First-principles data

At the SCAN+rVV10 level, BiAs<sub>3</sub>Se<sub>3</sub>O<sub>4</sub> in Amm2 (remark: doubtful: it includes the strain energy of another functional's geometry) shows a mixing energy relative to Bi<sub>4</sub>Se<sub>3</sub>O<sub>4</sub> and As<sub>4</sub>Se<sub>3</sub>O<sub>4</sub> in the Amm2 structure of 28.65 meV per atom.